Calculated properties

DFT (r2SCAN) predicts that a periodically ordered alloy containing 1 In_Al per 8 Al lattice sites in aluminium nitride (No. 186) (wurtzite structure, neutral Al7InN8 cell of symmetry P3m1, in tension along [0001], other stresses relaxed) has a lateral strain normal to both the tensile axis and [2-1-10] at 14% elongation of -1.5 % and a lateral strain normal to both the tensile axis and [2-1-10] at 15% elongation of -1.5 %.